Relaxed structures from a DFT study of an ordered alloy with Mg on 1 of 16 Cu sites in Cu (Fm-3m); neutral Cu15Mg cell of symmetry Im-3m, in tension along [110]

They can include metastable forms, forms that only their symmetry keeps from distorting, and reference structures, such as a clean host or a free molecule. Many lattices were held, and may come from another functional.

The crystal with its guest (Cu15Mg), relaxed in r2SCAN with the lattice free:
{"group": "Im-3m", "cell": {"a": 7.218}, "sites": [["Cu", "6b", 0, 0, 0.5], ["Cu", "24h", 0, 0.2536, 0.2536], ["Mg", "2a", 0, 0, 0]]}

The crystal with its guest (Cu15Mg), relaxed in r2SCAN with its tensile strain held at 1% and its other strains free:
{"group": "Fmmm", "cell": {"a": 7.155, "b": 10.225, "c": 10.309}, "sites": [["Cu", "4b", 0, 0, 0.5], ["Cu", "8c", 0, 0.25, 0.25], ["Cu", "8h", 0, 0.2466, 0.5], ["Cu", "8i", 0, 0, 0.2532], ["Cu", "32p", 0.2462, 0.1268, 0.373], ["Mg", "4a", 0, 0, 0]]}

The crystal with its guest (Cu15Mg), relaxed in r2SCAN with its tensile strain held at 2.5% and its other strains free:
{"group": "Fmmm", "cell": {"a": 7.058, "b": 10.256, "c": 10.462}, "sites": [["Cu", "4b", 0, 0, 0.5], ["Cu", "8c", 0, 0.25, 0.25], ["Cu", "8h", 0, 0.2468, 0.5], ["Cu", "8i", 0, 0, 0.2526], ["Cu", "32p", 0.246, 0.1269, 0.3728], ["Mg", "4a", 0, 0, 0]]}

The crystal with its guest (Cu15Mg), relaxed in r2SCAN with its tensile strain held at 5% and its other strains free:
{"group": "Fmmm", "cell": {"a": 6.885, "b": 10.314, "c": 10.718}, "sites": [["Cu", "4b", 0, 0, 0.5], ["Cu", "8c", 0, 0.25, 0.25], ["Cu", "8h", 0, 0.2473, 0.5], ["Cu", "8i", 0, 0, 0.2513], ["Cu", "32p", 0.2453, 0.127, 0.3723], ["Mg", "4a", 0, 0, 0]]}

The crystal with its guest (Cu15Mg), relaxed in r2SCAN with its tensile strain held at 6.25% and its other strains free:
{"group": "Fmmm", "cell": {"a": 6.785, "b": 10.358, "c": 10.845}, "sites": [["Cu", "4b", 0, 0, 0.5], ["Cu", "8c", 0, 0.25, 0.25], ["Cu", "8h", 0, 0.2477, 0.5], ["Cu", "8i", 0, 0, 0.2505], ["Cu", "32p", 0.2449, 0.1271, 0.3722], ["Mg", "4a", 0, 0, 0]]}

The crystal with its guest (Cu15Mg), relaxed in r2SCAN with its tensile strain held at 10% and its other strains free:
{"group": "Fmmm", "cell": {"a": 6.421, "b": 10.567, "c": 11.228}, "sites": [["Cu", "4b", 0, 0, 0.5], ["Cu", "8c", 0, 0.25, 0.25], ["Cu", "8h", 0, 0.2492, 0.5], ["Cu", "8i", 0, 0, 0.2479], ["Cu", "32p", 0.2431, 0.1274, 0.3718], ["Mg", "4a", 0, 0, 0]]}

The crystal with its guest (Cu15Mg), relaxed in r2SCAN with its tensile strain held at 8.75% and its other strains free:
{"group": "Fmmm", "cell": {"a": 6.569, "b": 10.464, "c": 11.1}, "sites": [["Cu", "4b", 0, 0, 0.5], ["Cu", "8c", 0, 0.25, 0.25], ["Cu", "8h", 0, 0.2484, 0.5], ["Cu", "8i", 0, 0, 0.2489], ["Cu", "32p", 0.2439, 0.1272, 0.3718], ["Mg", "4a", 0, 0, 0]]}

The crystal with its guest (Cu15Mg), relaxed in r2SCAN with its tensile strain held at 8.12% and its other strains free:
{"group": "Fmmm", "cell": {"a": 6.628, "b": 10.432, "c": 11.036}, "sites": [["Cu", "4b", 0, 0, 0.5], ["Cu", "8c", 0, 0.25, 0.25], ["Cu", "8h", 0, 0.2482, 0.5], ["Cu", "8i", 0, 0, 0.2493], ["Cu", "32p", 0.2442, 0.1272, 0.3719], ["Mg", "4a", 0, 0, 0]]}

The crystal with its guest (Cu15Mg), relaxed in r2SCAN with its tensile strain held at 6.98% and its other strains free:
{"group": "Fmmm", "cell": {"a": 6.725, "b": 10.388, "c": 10.92}, "sites": [["Cu", "4b", 0, 0, 0.5], ["Cu", "8c", 0, 0.25, 0.25], ["Cu", "8h", 0, 0.2479, 0.5], ["Cu", "8i", 0, 0, 0.2499], ["Cu", "32p", 0.2445, 0.1271, 0.372], ["Mg", "4a", 0, 0, 0]]}

The crystal with its guest (Cu15Mg), relaxed in r2SCAN with its tensile strain held at 7.5% and its other strains free:
{"group": "Fmmm", "cell": {"a": 6.681, "b": 10.406, "c": 10.973}, "sites": [["Cu", "4b", 0, 0, 0.5], ["Cu", "8c", 0, 0.25, 0.25], ["Cu", "8h", 0, 0.248, 0.5], ["Cu", "8i", 0, 0, 0.2496], ["Cu", "32p", 0.2444, 0.1272, 0.372], ["Mg", "4a", 0, 0, 0]]}

The crystal with its guest (Cu15Mg), relaxed in PBEsol with the lattice free:
{"group": "Im-3m", "cell": {"a": 7.198}, "sites": [["Cu", "6b", 0, 0, 0.5], ["Cu", "24h", 0, 0.2537, 0.2537], ["Mg", "2a", 0, 0, 0]]}

The crystal with its guest (Cu15Mg), relaxed in PBEsol with its tensile strain held at 1% and its other strains free:
{"group": "Fmmm", "cell": {"a": 7.139, "b": 10.192, "c": 10.282}, "sites": [["Cu", "4b", 0, 0, 0.5], ["Cu", "8c", 0, 0.25, 0.25], ["Cu", "8h", 0, 0.2464, 0.5], ["Cu", "8i", 0, 0, 0.2533], ["Cu", "32p", 0.2462, 0.1269, 0.373], ["Mg", "4a", 0, 0, 0]]}

The crystal with its guest (Cu15Mg), relaxed in PBEsol with its tensile strain held at 2.5% and its other strains free:
{"group": "Fmmm", "cell": {"a": 7.046, "b": 10.217, "c": 10.434}, "sites": [["Cu", "4b", 0, 0, 0.5], ["Cu", "8c", 0, 0.25, 0.25], ["Cu", "8h", 0, 0.2467, 0.5], ["Cu", "8i", 0, 0, 0.2527], ["Cu", "32p", 0.246, 0.1269, 0.3727], ["Mg", "4a", 0, 0, 0]]}

The crystal with its guest (Cu15Mg), relaxed in PBEsol with its tensile strain held at 5% and its other strains free:
{"group": "Fmmm", "cell": {"a": 6.876, "b": 10.275, "c": 10.689}, "sites": [["Cu", "4b", 0, 0, 0.5], ["Cu", "8c", 0, 0.25, 0.25], ["Cu", "8h", 0, 0.2472, 0.5], ["Cu", "8i", 0, 0, 0.2513], ["Cu", "32p", 0.2453, 0.1271, 0.3723], ["Mg", "4a", 0, 0, 0]]}

The crystal with its guest (Cu15Mg), relaxed in PBEsol with its tensile strain held at 7.5% and its other strains free:
{"group": "Fmmm", "cell": {"a": 6.681, "b": 10.353, "c": 10.943}, "sites": [["Cu", "4b", 0, 0, 0.5], ["Cu", "8c", 0, 0.25, 0.25], ["Cu", "8h", 0, 0.2479, 0.5], ["Cu", "8i", 0, 0, 0.2497], ["Cu", "32p", 0.2444, 0.1272, 0.3719], ["Mg", "4a", 0, 0, 0]]}

The crystal with its guest (Cu15Mg), relaxed in PBEsol with its tensile strain held at 6.25% and its other strains free:
{"group": "Fmmm", "cell": {"a": 6.781, "b": 10.312, "c": 10.816}, "sites": [["Cu", "4b", 0, 0, 0.5], ["Cu", "8c", 0, 0.25, 0.25], ["Cu", "8h", 0, 0.2475, 0.5], ["Cu", "8i", 0, 0, 0.2505], ["Cu", "32p", 0.2448, 0.1271, 0.3721], ["Mg", "4a", 0, 0, 0]]}

The crystal with its guest (Cu15Mg), relaxed in PBEsol with its tensile strain held at 10% and its other strains free:
{"group": "Fmmm", "cell": {"a": 6.449, "b": 10.474, "c": 11.198}, "sites": [["Cu", "4b", 0, 0, 0.5], ["Cu", "8c", 0, 0.25, 0.25], ["Cu", "8h", 0, 0.2488, 0.5], ["Cu", "8i", 0, 0, 0.248], ["Cu", "32p", 0.2431, 0.1273, 0.3717], ["Mg", "4a", 0, 0, 0]]}

The crystal with its guest (Cu15Mg), relaxed in PBEsol with its tensile strain held at 8.75% and its other strains free:
{"group": "Fmmm", "cell": {"a": 6.576, "b": 10.399, "c": 11.071}, "sites": [["Cu", "4b", 0, 0, 0.5], ["Cu", "8c", 0, 0.25, 0.25], ["Cu", "8h", 0, 0.2482, 0.5], ["Cu", "8i", 0, 0, 0.2488], ["Cu", "32p", 0.2438, 0.1272, 0.3717], ["Mg", "4a", 0, 0, 0]]}

The crystal with its guest (Cu15Mg), relaxed in PBEsol with its tensile strain held at 8.12% and its other strains free:
{"group": "Fmmm", "cell": {"a": 6.629, "b": 10.376, "c": 11.006}, "sites": [["Cu", "4b", 0, 0, 0.5], ["Cu", "8c", 0, 0.25, 0.25], ["Cu", "8h", 0, 0.2481, 0.5], ["Cu", "8i", 0, 0, 0.2492], ["Cu", "32p", 0.2441, 0.1272, 0.3718], ["Mg", "4a", 0, 0, 0]]}

The crystal with its guest (Cu15Mg), relaxed in PBEsol with its tensile strain held at 6.9% and its other strains free:
{"group": "Fmmm", "cell": {"a": 6.729, "b": 10.334, "c": 10.882}, "sites": [["Cu", "4b", 0, 0, 0.5], ["Cu", "8c", 0, 0.25, 0.25], ["Cu", "8h", 0, 0.2477, 0.5], ["Cu", "8i", 0, 0, 0.25], ["Cu", "32p", 0.2446, 0.1272, 0.372], ["Mg", "4a", 0, 0, 0]]}

The crystal with its guest (Cu15Mg), relaxed in RPBE with the lattice free:
{"group": "Im-3m", "cell": {"a": 7.42}, "sites": [["Cu", "6b", 0, 0, 0.5], ["Cu", "24h", 0, 0.2535, 0.2535], ["Mg", "2a", 0, 0, 0]]}

The crystal with its guest (Cu15Mg), relaxed in RPBE with its tensile strain held at 1% and its other strains free:
{"group": "Fmmm", "cell": {"a": 7.356, "b": 10.507, "c": 10.598}, "sites": [["Cu", "4b", 0, 0, 0.5], ["Cu", "8c", 0, 0.25, 0.25], ["Cu", "8h", 0, 0.2467, 0.5], ["Cu", "8i", 0, 0, 0.2531], ["Cu", "32p", 0.2463, 0.1268, 0.3731], ["Mg", "4a", 0, 0, 0]]}

The crystal with its guest (Cu15Mg), relaxed in RPBE with its tensile strain held at 2.5% and its other strains free:
{"group": "Fmmm", "cell": {"a": 7.264, "b": 10.533, "c": 10.756}, "sites": [["Cu", "4b", 0, 0, 0.5], ["Cu", "8c", 0, 0.25, 0.25], ["Cu", "8h", 0, 0.2469, 0.5], ["Cu", "8i", 0, 0, 0.2524], ["Cu", "32p", 0.246, 0.1269, 0.3728], ["Mg", "4a", 0, 0, 0]]}

The crystal with its guest (Cu15Mg), relaxed in RPBE with its tensile strain held at 5% and its other strains free:
{"group": "Fmmm", "cell": {"a": 7.101, "b": 10.587, "c": 11.018}, "sites": [["Cu", "4b", 0, 0, 0.5], ["Cu", "8c", 0, 0.25, 0.25], ["Cu", "8h", 0, 0.2471, 0.5], ["Cu", "8i", 0, 0, 0.2512], ["Cu", "32p", 0.2456, 0.127, 0.3723], ["Mg", "4a", 0, 0, 0]]}

The crystal with its guest (Cu15Mg), relaxed in RPBE with its tensile strain held at 6.25% and its other strains free:
{"group": "Fmmm", "cell": {"a": 7.0, "b": 10.619, "c": 11.149}, "sites": [["Cu", "4b", 0, 0, 0.5], ["Cu", "8c", 0, 0.25, 0.25], ["Cu", "8h", 0, 0.2476, 0.5], ["Cu", "8i", 0, 0, 0.2503], ["Cu", "32p", 0.245, 0.127, 0.3721], ["Mg", "4a", 0, 0, 0]]}

The crystal with its guest (Cu15Mg), relaxed in RPBE with its tensile strain held at 10% and its other strains free:
{"group": "Fmmm", "cell": {"a": 6.673, "b": 10.77, "c": 11.543}, "sites": [["Cu", "4b", 0, 0, 0.5], ["Cu", "8c", 0, 0.25, 0.25], ["Cu", "8h", 0, 0.2488, 0.5], ["Cu", "8i", 0, 0, 0.2477], ["Cu", "32p", 0.2433, 0.1272, 0.3717], ["Mg", "4a", 0, 0, 0]]}

The crystal with its guest (Cu15Mg), relaxed in RPBE with its tensile strain held at 8.12% and its other strains free:
{"group": "Fmmm", "cell": {"a": 6.847, "b": 10.685, "c": 11.346}, "sites": [["Cu", "4b", 0, 0, 0.5], ["Cu", "8c", 0, 0.25, 0.25], ["Cu", "8h", 0, 0.2481, 0.5], ["Cu", "8i", 0, 0, 0.2489], ["Cu", "32p", 0.2442, 0.1271, 0.3719], ["Mg", "4a", 0, 0, 0]]}

The crystal with its guest (Cu15Mg), relaxed in RPBE with its tensile strain held at 7.5% and its other strains free:
{"group": "Fmmm", "cell": {"a": 6.902, "b": 10.662, "c": 11.28}, "sites": [["Cu", "4b", 0, 0, 0.5], ["Cu", "8c", 0, 0.25, 0.25], ["Cu", "8h", 0, 0.2479, 0.5], ["Cu", "8i", 0, 0, 0.2495], ["Cu", "32p", 0.2445, 0.1271, 0.372], ["Mg", "4a", 0, 0, 0]]}
